formula; symmetry; case; theory; plasma energy of the free electrons [eV]
LuPtGe; Pnma; wavelength: 633, thickness: 10; r²SCAN, from the optical spectrum; 4.26
monoclinic B3 Co2 Ta3 Te1; C2/m, No. 12; wavelength: 633, thickness: 10; r²SCAN+rVV10, from the optical spectrum; 2.49